Relaxed structures from a DFT study of interstitial Ni at the threading screw (c-type) dislocation in AlN (P63mc)

They can include metastable forms and reference structures, such as a clean host or a free molecule. Learned potentials proposed many of the starting structures, and made any amorphous part.

The defect in the dipole's cell (Al336N336Ni, charge -1, net moment 1 μB), relaxed in r2SCAN:
673
Lattice="17.0646 -18.8737 2.4891 20.2065 18.8737 -2.4891 0 0 9.9566" pbc="T T T"
N 26.639 11.693 -1.448
N 15.848 14.331 -1.369
N 17.377 11.673 -1.347
N 23.544 11.711 -1.262
N 20.452 11.704 -1.229
N 18.906 14.414 -1.149
N 22.003 14.415 -1.091
Al 14.233 9.874 -1.006
Al 26.663 9.885 -0.905
N 20.447 17.119 -0.868
Al 15.797 7.217 -0.808
Al 25.09 7.215 -0.763
Al 17.347 9.887 -0.768
Al 15.799 12.546 -0.844
Al 20.443 9.901 -0.664
Al 23.548 9.906 -0.709
Al 18.893 12.597 -0.653
Al 25.115 12.585 -0.705
Al 18.891 7.196 -0.635
Al 21.99 7.208 -0.615
Al 22 12.598 -0.604
Al 17.33 15.293 -0.586
Al 17.34 4.504 -0.53
Al 23.547 4.52 -0.48
Al 20.44 4.505 -0.431
Al 20.446 15.29 -0.445
Al 18.903 1.812 -0.188
Al 22.019 1.813 -0.157
Al 25.176 1.819 -0.21
N 4.921 4.512 -0.129
Al 1.813 0.889 0.03
Al 32.845 0.913 0.014
Al 35.989 0.883 0.034
Ni 27.529 1.045 -0.017
Al 17.324 -0.877 0.131
Al 4.902 0.885 0.056
N 32.821 4.499 0.079
N 7.982 4.615 0.093
Al 14.129 -0.922 0.215
Al 20.448 -0.874 0.15
Al 7.94 0.927 0.234
N 9.334 2.076 0.165
Al 23.572 -0.861 0.253
N 28.12 -2.165 0.372
N 9.596 7.202 0.42
Al 15.776 -3.577 0.51
Al 6.454 3.596 0.466
Al 26.68 -1.113 0.648
N 29.309 0.366 0.591
N 29.661 4.415 0.582
N 11.156 4.501 0.598
N 11.151 9.879 0.581
N 29.799 -4.567 0.73
Al 25.082 -3.613 0.668
Al 11.059 1.494 0.673
Al 31.298 3.461 0.699
Al 12.672 -3.531 0.822
Al 7.976 6.346 0.816
N 12.705 7.196 0.779
N 28.173 7.182 0.824
Al 9.445 3.769 0.882
N 14.257 9.882 0.895
Al 26.604 -6.357 0.971
N 7.978 -4.482 1.03
N 31.442 -1.94 1.039
Al 29.683 -1.363 1.05
N 12.867 1.958 1.05
N 26.627 9.881 0.995
Al 28.132 -3.809 1.109
N 14.274 4.549 1.117
N 26.549 4.511 1.104
N 15.81 7.204 1.092
N 25.05 7.212 1.131
N 17.356 9.896 1.131
N 15.811 12.584 1.052
Al 11.131 -6.286 1.157
N 9.565 -1.738 1.199
Al 29.761 6.229 1.182
Al 11.114 6.298 1.184
N 20.438 9.905 1.236
N 23.527 9.913 1.19
N 18.9 12.614 1.247
N 25.089 12.603 1.197
Al 9.567 -8.992 1.278
Al 29.751 -6.341 1.314
N 4.9 -4.467 1.313
N 18.888 7.186 1.264
N 21.972 7.199 1.286
Al 12.67 8.989 1.342
N 21.992 12.614 1.295
N 17.354 15.323 1.31
N 17.333 4.473 1.369
N 23.502 4.491 1.42
Al 28.217 8.968 1.421
Al 8.014 -6.3 1.522
Al 9.566 -3.62 1.489
N 6.432 -1.77 1.5
N 34.394 -1.731 1.514
N 20.419 4.481 1.469
Al 14.232 11.673 1.485
N 20.451 15.314 1.453
Al 31.327 -3.684 1.589
N 3.35 -1.762 1.624
N 15.759 1.746 1.607
Al 28.081 3.578 1.567
Al 12.698 3.675 1.572
Al 14.231 6.339 1.593
Al 26.631 6.309 1.599
Al 15.787 9 1.631
Al 26.65 11.652 1.634
N 18.858 1.769 1.713
N 21.924 1.771 1.745
N 24.887 1.758 1.697
Al 25.092 8.997 1.695
Al 17.342 11.687 1.733
Al 15.784 14.376 1.699
N 27.674 1.785 1.821
Al 17.328 6.296 1.831
Al 18.889 8.993 1.8
Al 21.991 9.002 1.826
Al 20.441 11.697 1.848
Al 23.548 11.696 1.816
Al 6.468 -3.607 1.886
N 1.806 0.932 1.929
N 35.959 0.942 1.927
Al 15.765 3.605 1.939
Al 20.434 6.3 1.929
Al 23.536 6.308 1.869
Al 18.883 14.396 1.926
Al 3.354 -3.593 2.035
N 17.307 -0.93 2.027
N 4.905 0.934 1.96
N 32.731 1.038 1.961
Al 25.064 3.595 2.002
Al 21.997 14.389 1.986
N 14.1 -0.977 2.137
N 20.432 -0.923 2.053
Al 32.788 -0.872 2.099
N 7.943 0.94 2.097
Al 18.872 3.604 2.109
Al 21.972 3.608 2.133
Al 7.889 -0.888 2.201
N 23.554 -0.934 2.166
Al 10.684 -0.735 2.185
Al 14.129 0.945 2.208
Al 20.44 17.079 2.21
N 15.758 -14.359 2.332
N 18.879 -14.366 2.283
N 18.878 -3.607 2.303
Al 1.794 -0.901 2.317
Al 4.893 -0.907 2.3
Al 35.946 -0.895 2.283
Al 29.079 0.626 2.327
N 15.758 -3.616 2.406
N 21.992 -3.61 2.362
Al 17.305 0.911 2.372
Al 20.399 0.915 2.433
N 10.963 0.982 2.424
N 6.473 3.623 2.371
N 17.322 -11.678 2.474
N 20.432 -11.672 2.471
N 18.879 -8.981 2.519
N 17.324 -6.293 2.503
N 20.435 -6.288 2.478
N 26.649 -1.053 2.475
Al 26.287 0.808 2.476
Al 23.433 0.92 2.488
N 14.202 -11.672 2.627
N 23.525 -11.644 2.612
N 15.77 -8.995 2.609
N 21.983 -8.974 2.576
N 23.545 -6.303 2.606
N 25.094 -3.641 2.574
Al 3.356 1.787 2.63
Al 34.389 1.8 2.63
N 31.291 3.694 2.636
N 14.211 -6.337 2.682
N 12.643 -3.682 2.727
Al 18.875 -1.778 2.715
N 9.55 3.692 2.74
N 8.022 6.324 2.716
Al 17.321 -15.286 2.8
Al 20.423 -15.291 2.817
N 12.639 -8.992 2.847
N 25.099 -8.997 2.775
Al 15.747 -1.767 2.752
Al 21.986 -1.781 2.778
Al 6.435 1.786 2.752
Al 14.215 -15.286 2.91
N 11.063 -11.689 2.922
N 26.649 -6.334 2.872
N 29.71 -1.102 2.922
Al 4.908 4.488 2.947
Al 18.877 -12.591 2.999
Al 17.333 -4.475 2.991
Al 20.432 -4.473 2.97
N 28.194 -3.708 3
Al 25.069 -1.828 3.019
Al 9.492 1.844 3.034
Al 15.774 -12.589 3.071
Al 21.97 -12.585 3.071
Al 17.335 -9.893 3.123
Al 20.427 -9.884 3.112
Al 18.884 -7.18 3.088
Al 21.974 -7.177 3.144
N 11.084 -6.301 3.057
Al 23.522 -4.493 3.106
Al 32.887 4.544 3.11
N 11.153 6.273 3.084
N 29.735 6.333 3.08
Al 23.512 -9.872 3.248
N 9.529 -8.99 3.175
Al 15.793 -7.203 3.187
N 29.779 -6.318 3.213
Al 14.247 -4.539 3.178
Al 31.326 1.978 3.233
Al 7.976 4.52 3.224
N 12.702 8.969 3.242
Al 12.66 -12.594 3.284
Al 14.227 -9.89 3.283
Al 25.067 -7.204 3.344
Al 12.735 -1.96 3.32
N 28.186 9.003 3.322
N 7.955 -6.327 3.422
Al 26.596 -4.54 3.416
N 9.426 -3.724 3.36
N 28.043 3.842 3.444
N 14.261 11.667 3.383
Al 26.629 -9.884 3.507
Al 12.677 -7.205 3.453
N 31.329 -3.591 3.479
Al 28.182 -1.891 3.461
N 12.666 3.517 3.47
N 14.243 6.269 3.488
N 26.575 6.385 3.495
Al 9.562 7.189 3.491
N 15.804 8.973 3.529
N 26.632 11.681 3.535
Al 11.114 -9.91 3.57
Al 28.184 -7.203 3.641
Al 11.103 -4.514 3.65
Al 29.727 4.546 3.631
N 25.064 9.024 3.594
N 17.367 11.675 3.629
N 15.843 14.359 3.587
Al 11.07 4.492 3.696
N 17.341 6.268 3.729
N 18.899 8.979 3.699
N 21.985 8.999 3.727
Al 11.118 9.883 3.66
N 20.451 11.7 3.748
N 23.541 11.716 3.716
Al 9.564 -7.214 3.805
Al 29.74 -4.531 3.813
N 6.43 -3.573 3.795
N 10.971 -1.382 3.79
N 29.608 1.475 3.774
N 15.781 3.561 3.829
N 20.432 6.281 3.829
N 23.515 6.298 3.77
N 18.912 14.4 3.827
N 3.34 -3.566 3.935
N 25.045 3.591 3.902
Al 12.658 7.187 3.869
Al 28.207 7.207 3.893
N 22.008 14.414 3.887
N 7.911 -0.87 4.049
N 32.829 -0.804 4.002
N 18.876 3.575 4.007
N 21.964 3.58 4.033
Al 14.224 9.879 3.974
Al 7.967 -4.595 4.144
Al 31.173 -1.768 4.119
N 14.122 0.864 4.124
Al 27.875 2.098 4.14
Al 26.656 9.884 4.075
Al 15.791 12.566 4.123
N 20.468 17.111 4.11
Al 9.292 -2.058 4.189
N 1.798 -0.871 4.217
N 4.886 -0.873 4.199
N 35.961 -0.863 4.179
Al 14.193 4.485 4.169
Al 26.569 4.65 4.206
Al 15.771 7.19 4.169
Al 25.071 7.248 4.219
Al 17.336 9.883 4.208
N 26.472 0.848 4.316
N 17.305 0.878 4.265
N 20.415 0.885 4.333
Al 12.457 1.765 4.285
Al 18.878 7.193 4.341
Al 20.438 9.898 4.314
Al 23.54 9.915 4.27
Al 18.892 12.588 4.325
Al 25.114 12.589 4.273
Al 4.899 -4.498 4.391
N 23.49 0.891 4.389
Al 17.308 4.496 4.445
Al 21.981 7.209 4.363
Al 21.999 12.598 4.374
Al 17.342 15.273 4.394
N 3.397 1.817 4.529
N 34.501 1.864 4.516
Al 20.423 4.507 4.544
Al 23.525 4.522 4.485
Al 20.451 15.285 4.532
Al 6.433 -1.808 4.634
N 15.813 -1.821 4.648
N 18.903 -1.805 4.615
Al 34.357 -1.782 4.567
Al 15.704 1.803 4.626
N 20.431 -15.256 4.717
N 17.32 -15.247 4.7
Al 3.346 -1.802 4.708
N 22.019 -1.803 4.679
N 6.529 1.81 4.653
N 14.207 -15.223 4.803
Al 18.854 1.813 4.787
Al 21.956 1.829 4.848
Al 25.039 1.852 4.83
N 4.948 4.504 4.849
N 18.884 -12.568 4.899
N 17.343 -4.499 4.89
N 20.454 -4.489 4.871
N 25.161 -1.798 4.914
N 9.712 1.854 4.892
N 15.77 -12.558 4.97
N 21.988 -12.566 4.972
N 17.337 -9.884 5.023
N 20.441 -9.876 5.012
N 18.893 -7.185 4.988
N 22.001 -7.18 5.045
N 23.571 -4.491 5.009
Al 1.833 0.892 5.005
Al 4.943 0.882 5.045
Al 36.017 0.904 4.989
N 32.947 4.678 5.005
Al 17.316 -17.079 5.098
N 23.543 -9.873 5.147
N 15.797 -7.217 5.085
N 14.275 -4.608 5.074
Al 17.353 -0.879 5.101
Al 20.45 -0.874 5.13
Al 33.007 0.945 5.085
N 31.635 2.157 5.083
N 8.063 4.513 5.115
N 12.655 -12.516 5.17
N 14.217 -9.863 5.18
N 25.106 -7.2 5.241
N 12.917 -2.07 5.155
Al 14.309 -0.925 5.24
Al 23.556 -0.859 5.238
Al 8.137 0.92 5.162
N 26.667 -4.512 5.303
Al 15.774 -14.383 5.416
Al 18.876 -14.388 5.361
N 26.661 -9.892 5.405
N 12.654 -7.195 5.355
Al 18.897 -3.571 5.383
Al 21.998 -3.565 5.445
N 28.33 -1.759 5.389
N 9.609 7.192 5.389
Al 20.428 -11.683 5.55
N 11.093 -9.871 5.47
N 28.22 -7.207 5.539
Al 15.798 -3.592 5.472
Al 26.69 -0.765 5.489
Al 6.481 3.579 5.46
N 29.741 4.58 5.514
Al 17.335 -11.689 5.552
Al 18.887 -8.979 5.597
Al 17.346 -6.28 5.577
Al 20.44 -6.268 5.558
N 11.093 -4.496 5.551
Al 11.184 -1.504 5.647
Al 29.865 1.612 5.563
N 11.18 4.497 5.589
N 11.15 9.877 5.558
Al 14.233 -11.668 5.696
Al 23.513 -11.67 5.7
Al 15.799 -8.997 5.688
Al 21.979 -8.971 5.658
N 9.538 -7.191 5.705
Al 23.539 -6.271 5.688
N 29.79 -4.52 5.702
Al 25.099 -3.558 5.67
Al 31.449 3.881 5.743
Al 14.271 -6.346 5.773
Al 9.582 3.522 5.804
Al 8.017 6.29 5.786
N 12.701 7.185 5.765
N 28.175 7.23 5.8
Al 12.678 -8.991 5.923
Al 25.079 -8.987 5.854
Al 26.634 -6.294 5.948
Al 12.802 -3.771 5.857
N 14.254 9.875 5.871
Al 11.119 -11.673 5.997
N 7.966 -4.545 6.048
Al 28.194 -3.578 6.023
N 9.375 -1.958 6.003
N 31.374 -1.823 6.047
N 28.098 2.032 6.008
N 26.634 9.916 5.976
N 15.831 12.546 6.022
Al 11.129 -6.301 6.12
N 14.263 4.481 6.052
N 26.544 4.616 6.077
N 15.803 7.185 6.064
N 25.049 7.247 6.116
N 17.358 9.878 6.106
N 12.684 1.733 6.219
Al 11.111 6.279 6.173
Al 29.775 6.328 6.187
N 18.89 7.183 6.241
N 20.44 9.904 6.214
N 23.526 9.926 6.169
N 18.907 12.603 6.226
N 25.098 12.618 6.173
Al 9.57 -8.99 6.251
Al 29.737 -6.3 6.297
N 4.9 -4.462 6.291
N 17.338 4.476 6.347
N 21.973 7.204 6.262
Al 12.671 8.982 6.319
N 21.997 12.617 6.274
N 17.371 15.299 6.301
N 20.433 4.48 6.446
N 23.512 4.504 6.383
Al 28.22 9.005 6.404
N 20.462 15.31 6.432
Al 8.009 -6.338 6.524
Al 9.543 -3.681 6.519
Al 31.319 -3.633 6.512
N 34.436 -1.778 6.469
N 6.479 -1.742 6.53
N 15.818 1.775 6.53
Al 12.679 3.614 6.506
Al 28.162 3.774 6.483
Al 14.226 6.296 6.546
Al 14.234 11.667 6.453
N 3.369 -1.76 6.609
Al 29.862 -0.984 6.627
Al 26.633 6.373 6.612
Al 15.784 8.987 6.603
Al 26.671 11.694 6.614
N 18.897 1.775 6.687
N 22.007 1.786 6.743
N 25.148 1.822 6.717
Al 25.095 9.027 6.68
Al 17.353 11.664 6.71
Al 15.824 14.308 6.687
Al 17.33 6.296 6.808
Al 23.539 6.323 6.844
Al 18.893 8.987 6.778
Al 21.994 9.007 6.805
Al 20.449 11.695 6.827
Al 23.556 11.707 6.794
Al 6.474 -3.602 6.865
N 1.851 0.931 6.905
N 4.957 0.935 6.94
N 33.12 0.909 6.926
N 36.058 0.939 6.89
Al 15.775 3.609 6.916
Al 20.438 6.301 6.908
Al 18.9 14.385 6.907
N 17.361 -17.044 6.992
Al 3.36 -3.591 7.017
N 17.354 -0.927 7.006
N 20.464 -0.915 7.03
Al 25.098 3.678 6.991
Al 22.01 14.392 6.965
Al 8.109 -0.945 7.146
N 14.303 -0.943 7.107
N 23.588 -0.899 7.127
Al 32.892 -0.907 7.084
N 30.231 0.793 7.105
N 8.159 0.979 7.081
Al 18.885 3.607 7.085
Al 21.996 3.621 7.123
Al 35.972 -0.9 7.246
Al 11.585 0.7 7.195
Al 14.37 0.882 7.223
Al 20.458 17.077 7.185
N 18.897 -14.364 7.262
N 15.789 -14.345 7.317
N 18.896 -3.601 7.283
N 22.011 -3.59 7.343
Al 1.814 -0.902 7.295
Al 4.931 -0.906 7.283
Al 17.358 0.915 7.348
N 15.782 -3.616 7.378
N 11.269 -1.015 7.419
Al 20.459 0.923 7.411
Al 23.603 0.955 7.443
Al 26.916 1.274 7.403
N 6.497 3.619 7.355
N 17.338 -11.669 7.452
N 20.447 -11.673 7.451
N 18.89 -8.979 7.498
N 17.337 -6.291 7.479
N 20.446 -6.283 7.458
N 26.769 -0.741 7.45
N 23.551 -11.673 7.596
N 14.239 -11.615 7.597
N 15.786 -8.976 7.587
N 21.997 -8.975 7.557
N 23.559 -6.279 7.587
N 25.133 -3.559 7.561
Al 3.392 1.787 7.605
Al 31.646 1.91 7.58
N 31.344 3.758 7.581
N 14.23 -6.319 7.674
N 12.7 -3.697 7.717
Al 18.909 -1.771 7.697
Al 6.512 1.768 7.688
Al 34.55 1.793 7.656
N 9.611 3.677 7.709
N 8.035 6.333 7.677
Al 17.34 -15.282 7.782
Al 20.442 -15.291 7.795
N 12.65 -8.968 7.825
N 25.104 -8.998 7.75
N 26.652 -6.327 7.839
Al 15.82 -1.782 7.773
Al 22.026 -1.754 7.758
Al 14.236 -15.255 7.877
N 11.091 -11.637 7.907
Al 20.45 -4.465 7.948
N 28.202 -3.677 7.899
Al 25.165 -1.685 7.934
Al 4.922 4.481 7.929
Al 15.788 -12.572 8.043
Al 18.888 -12.589 7.978
N 11.089 -6.272 8.022
Al 17.35 -4.477 7.966
Al 12.761 -1.856 8.032
Al 21.984 -12.594 8.053
Al 17.344 -9.886 8.103
Al 20.436 -9.883 8.09
Al 18.894 -7.177 8.066
Al 21.988 -7.17 8.12
Al 23.554 -4.453 8.076
Al 32.903 4.538 8.146
N 11.158 6.294 8.074
N 29.735 6.293 8.087
Al 23.526 -9.887 8.223
N 9.534 -8.957 8.154
Al 15.807 -7.191 8.174
N 29.77 -6.314 8.194
Al 14.277 -4.52 8.206
Al 8.005 4.533 8.154
N 12.708 8.976 8.219
Al 12.718 -12.492 8.278
Al 14.246 -9.855 8.264
Al 25.074 -7.201 8.314
Al 9.526 1.953 8.29
N 28.098 3.688 8.312
N 28.187 8.992 8.304
Al 12.684 -7.185 8.427
N 7.995 -6.264 8.419
Al 26.62 -4.526 8.358
N 31.4 -3.717 8.406
N 9.577 -3.524 8.416
N 12.821 3.719 8.375
N 14.285 6.323 8.448
N 14.276 11.651 8.354
Al 26.63 -9.894 8.482
Al 28.157 -1.917 8.492
N 29.868 -1.302 8.46
N 26.6 6.326 8.502
Al 9.563 7.19 8.475
N 15.82 8.986 8.503
Al 11.123 -9.869 8.554
Al 28.181 -7.203 8.618
Al 11.173 -4.497 8.65
Al 29.724 4.448 8.623
N 25.075 9.011 8.576
Al 11.118 9.87 8.638
Al 11.144 4.508 8.657
N 17.355 6.276 8.71
N 23.518 6.296 8.742
N 18.907 8.979 8.678
N 21.989 8.999 8.705
Al 9.581 -7.185 8.797
Al 29.746 -4.517 8.773
N 6.459 -3.556 8.757
N 11.287 1.362 8.785
N 15.814 3.574 8.826
N 20.441 6.28 8.807
Al 12.676 7.199 8.836
N 3.357 -3.563 8.916
Al 30.015 0.569 8.941
N 25.047 3.607 8.877
Al 28.214 7.184 8.883
N 32.901 -0.883 8.966
N 18.898 3.575 8.984
N 21.984 3.582 9.019
Al 8.045 -4.484 9.105
Al 31.438 -2.005 9.145
N 8.119 -0.863 9.06
N 35.983 -0.87 9.149
N 14.348 0.864 9.068
Al 9.782 -1.765 9.214
N 1.817 -0.873 9.195
N 4.937 -0.872 9.176
N 17.369 0.879 9.245
Al 12.962 2.05 9.196
Al 26.671 4.506 9.164
Al 14.276 4.591 9.17
N 20.457 0.884 9.305
N 23.579 0.878 9.325
Al 4.927 -4.484 9.367
N 31.378 1.829 9.448
N 3.366 1.817 9.504
Al 6.536 -1.799 9.553
N 18.887 -1.801 9.598
Al 34.407 -1.797 9.564
N 6.447 1.827 9.582
N 34.445 1.82 9.554
N 20.447 -15.255 9.695
N 17.339 -15.247 9.684
Al 3.377 -1.799 9.678
N 15.743 -1.805 9.674
N 22.021 -1.795 9.661
Al 15.816 1.808 9.668
N 14.226 -15.237 9.787
N 20.444 -4.486 9.848
N 25.136 -1.83 9.843
N 15.774 -12.551 9.944
N 18.886 -12.565 9.877
N 17.321 -4.49 9.869
N 12.563 -1.856 9.888
N 21.993 -12.573 9.952
N 17.33 -9.874 10.003
N 20.437 -9.876 9.99
N 18.883 -7.18 9.967
N 21.99 -7.184 10.019
N 23.552 -4.505 9.976
Al 17.37 -17.081 10.08
N 23.536 -9.882 10.12
N 15.773 -7.186 10.071
N 14.199 -4.511 10.096
N 12.674 -12.52 10.178
N 14.215 -9.856 10.163
N 25.084 -7.232 10.213
Al 18.889 -14.385 10.34
N 12.64 -7.188 10.326
N 26.62 -4.617 10.26
Al 15.786 -14.375 10.387
N 26.659 -9.896 10.384
Al 18.885 -3.569 10.36
Al 21.991 -3.566 10.417
Al 17.336 -11.683 10.53
Al 20.431 -11.684 10.527
N 11.09 -9.877 10.452
N 28.216 -7.225 10.521
Al 20.433 -6.267 10.534
N 11.072 -4.498 10.543
Al 18.884 -8.976 10.575
Al 21.975 -8.974 10.632
Al 17.335 -6.271 10.56
Al 14.244 -11.661 10.688
Al 23.517 -11.675 10.669
Al 15.79 -8.979 10.669
N 9.54 -7.187 10.694
Al 14.231 -6.293 10.747
Al 23.528 -6.285 10.66
Al 25.068 -9.006 10.83
Al 12.673 -8.985 10.903
Al 11.114 -11.686 10.984
N 17.332 -17.054 11.981
